Calculated properties

According to r2SCAN+rVV10 with HSE06 band edges, Cm ScAl3N4(010) [wurtzite (11-20)] on C2/c Nb2O5(100) has a VBO (ScAl₃N₄ relative to Nb₂O₅) of 0.711 eV and a CBO (ScAl₃N₄ relative to Nb₂O₅) of 1.64 eV.